First-principles data

zinc blende GaAs, complex formed by a missing Ga atom and a Si substitutional on Ga (V_Ga–Si_Ga), charge 0, spin 1, about C1 symmetry, nucleus: Si with 4 As at 2.36 to 2.40 Å, part of the defect, 6.11 Å from the atom with the most spin; PBEsol on HSE06 geometries (remark: the ground state is unsure); spin density integrated over the atom's Voronoi cell 0.011 electrons
4H-SiC, complex formed by O at an interstitial site and a Sc substitutional on Si (O_i–Sc_Si), 4H polytype, charge +1, spin 1, on the quasi-cubic site of Si, about C1 symmetry, nucleus: Si with 4 C at 1.85 to 1.88 Å, 3.76 Å from the atom with the most spin; PBEsol on HSE06 geometries (remark: the ground state is unsure); spin density integrated over the atom's Voronoi cell 0.004 electrons
ferroelectric orthorhombic HfO2, complex formed by a F substitutional on O and a C substitutional on O (F_O–C_O), charge +2, spin 1/2, on the O site with 3 Hf at a mean 2.10 Å and the O site with 3 Hf at a mean 2.10 Å, about C1 symmetry, nucleus: C with 1 O at 1.43 Å and 4 Hf at 2.17 to 2.85 Å, part of the defect and with the most spin; r²SCAN on HSE06 geometries (remark: the electron may be partly the host's own); spin density integrated over the atom's Voronoi cell 0.624 electrons
diamond cubic Si (Fd-3m), Pt on Si's site next to interstitial Li, charge 0, spin 1/2, about C1 symmetry, nucleus: Si with 4 Si at 2.35 to 2.36 Å, 5.96 Å from the atom with the most spin, mean of 2 alike; HSE06 (remark: the ground state is unsure); spin density integrated over the atom's Voronoi cell 0.030 electrons; atomic s spin population ρs (PAW sphere) 0.003 electrons; site-projected net spin of p character (PAW sphere) 0.011 electrons; d-projected spin magnetization within the atom's PAW sphere 0.001 electrons
wurtzite AlN (P63mc), Ge on Al's site next to Li on Al's site, charge +1, spin 1, about C1 symmetry, nucleus: Al with 4 N at 1.86 to 1.89 Å, 1.89 Å from the atom with the most spin; HSE06 (remark: the ground state is unsure); spin density integrated over the atom's Voronoi cell -0.002 electrons; atomic s spin population ρs (PAW sphere) -0.003 electrons; site-projected net spin of p character (PAW sphere) -0.005 electrons; d-projected spin magnetization within the atom's PAW sphere 0.004 electrons
cubic GaP, Os substitutional on Ga (Os_Ga), charge 0, spin 1/2, about C3v symmetry, nucleus: P with 4 Ga at 2.36 Å, 6.0 Å from the atom with the most spin, mean of 3 alike; r²SCAN on HSE06 geometries; spin density integrated over the atom's Voronoi cell 0.022 electrons
monoclinic ZrO2 (P2_1/c), complex formed by a missing O atom and a Sr substitutional on Zr (V_O–Sr_Zr), charge -1, spin 1/2, on the O site with 3 Zr at a mean 2.09 Å, about C1 symmetry, nucleus: Zr with 6 O at 2.00 to 2.28 Å, 3.59 Å from the atom with the most spin; HSE06; spin density integrated over the atom's Voronoi cell 0.234 electrons; atomic s spin population ρs (PAW sphere) 0.023 electrons; site-projected net spin of p character (PAW sphere) 0.007 electrons; d-projected spin magnetization within the atom's PAW sphere 0.096 electrons; f-orbital spin population in the atom's PAW sphere 0.001 electrons
hexagonal La2O3 (P-3m1), complex formed by a missing La atom and a Hf substitutional on La (V_La–Hf_La), charge +1, spin 1/2, about C1 symmetry, nucleus: La with 7 O at 2.26 to 2.81 Å, 3.35 Å from the atom with the most spin; DD-PBE0 on HSE06 geometries (remark: a lower, rearranged state exists); spin density integrated over the atom's Voronoi cell 0.005 electrons
zircon-type HfSiO4, Cu substitutional on Hf (Cu_Hf), charge -1, spin 1, about C2v symmetry, nucleus: Cu with 6 O at 1.99 to 2.18 Å, part of the defect and with the most spin; DD-PBE0 on HSE06 geometries; spin density integrated over the atom's Voronoi cell 1.108 electrons